compound  space group  case  theory  remark  result
Ag4Hg2Sn2SOTe6  Cm  -  r²SCAN  doubtful: the gap is so narrow that the bands may be inverted  hole eff. mass (directional harmonic avg.) 0.280 mₑ
ScSbSe2Te  P1  Cl substituting for Te (next to 2 Sb and 1 Sc), 1 in 6  rMS-RPBEl  doubtful: it includes the strain energy of another functional's geometry  energy of substitution 0.2 eV
VCr  Imma, #74  (110) slab, t_film = 3.5 Å  PBEsol  doubtful  density of states N(E) averaged over approximately E_F ± 0.2 eV 1.332 states/eV per atom
Zr2Te  C2/m, #12  neutral Zr vacancy defect (Vac_Zr) (next to 5 Te and 8 Zr), 36-atom supercell  r²SCAN  -  mean outward relaxation of the nearest neighbours around the defect -0.001 Å; largest displacement of a host atom 0.155 Å
ordered Mg0.25Hg0.75Te  P-43m, #215  Ag-for-Hg substitution (Ag_Hg), 1 out of 12  r2SCAN+SOC  -  energy of substitution 0.5 eV
HfZrB4  P6/mmm  Ti substituting for Zr, 1 in 4  r2SCAN+D3(BJ)-ATM  -  density of states N(E) averaged over approximately E_F ± 0.4 eV 0.098 states/eV per atom
In5NP2As2  Cm  neutral As-on-P antisite (site 2 of 2), 30-atom cell, from the pure elements  PBEsol  -  defect formation enthalpy ΔH_f 0.1 eV
SrAuAg  Pnma  La substituting for Sr, 1 in 8  MS1  doubtful: it includes the strain energy of another functional's geometry  energy of substitution -0.2 eV
Cd5HgS3Se3  P3m1, #156  Mn-for-Cd substitution (Mn_Cd) (site 1 of 5), 1 out of 15  N12  doubtful: it includes the strain energy of another functional's geometry  energy of substitution 0.8 eV
PdAg  P-6m2, #187  (11-20) slab, t_film = 5.6 Å  BLYP  -  E_vac − E_F 4.5 eV
Pt2CuAl  P4/mmm, #123  Li-for-Al substitution (Li_Al), 25% Li substitution  MVS  -  density of states N(E) averaged over approximately E_F ± 0.4 eV 0.303 states/eV per atom
LaAg5  F-43m, #216  neutral Ag vacancy defect (Vac_Ag) (6-fold site), 24-atom supercell  OFR2  -  density of states N(E) averaged over approximately E_F ± 0.4 eV 0.506 states/eV per atom
Ca3Mg2Ga  C2/m, #12  -  PBEsol  -  density of states N(E) averaged over approximately E_F ± 0.4 eV 0.706 states/eV per atom
CaMg2Cu2  I4/mmm, #139  Zn-for-Cu substitution (Zn_Cu), 1 out of 10  mBEEF  doubtful: it includes the strain energy of another functional's geometry  energy of substitution -0.1 eV
elemental bismuth-I  -  -  PBEsol  doubtful  density of states N(E) averaged over approximately E_F ± 0.4 eV 0.251 states/eV per atom
BeZnTe2  I-42d, #122  -  r2SCAN+SOC  -  V/N 25 Å³/atom
ScZr3Sn2  P-4m2, #115  neutral Zr vacancy defect (Vac_Zr) (8-fold site), 24-atom supercell  vdW-DF3-opt1  -  density of states N(E) averaged over approximately E_F ± 0.4 eV 0.961 states/eV per atom
CsGdMnSe3  Cmcm, #63  neutral Cs vacancy defect (Vac_Cs), 36-atom supercell, referenced to the pure elements  PBEsol  not the ground state  defect formation enthalpy ΔH_f 2.9 eV
FeW15B8  Imm2, #44  -  HSE06  -  density of states N(E) averaged over approximately E_F ± 0.4 eV 0.377 states/eV per atom; spin polarisation of the electronic states near the Fermi level -2.63 %; maximum spin magnetic moment on a single atom 3.040 Bohr magnetons
BaGaTaO5  C2/c, #15  (110) slab, t_film = 10.7 Å  rev-vdW-DF2  doubtful: it includes the strain energy of another functional's geometry  E_surf 0.8 J/m2
Sc3CoIn2  P4/mmm  (110) surface, 4.5 Å film  PBEsol  -  total magnetic moment per atom 0.0 Bohr magnetons per atom
CrRh  P4/mmm, #123  (110) slab, t_film = 7.4 Å  HISS  -  theoretical band gap E_g 0.0 eV
Rb3BiF6  R3, #146  neutral O interstitial defect (O_i), 30-atom supercell  r²SCAN  -  largest displacement of a host atom 1.404 Å
SrRhSn  P4/nmm, #129  (100) slab, t_film = 6.7 Å  MS-PBEl  -  density of states N(E) averaged over approximately E_F ± 0.2 eV 0.562 states/eV per atom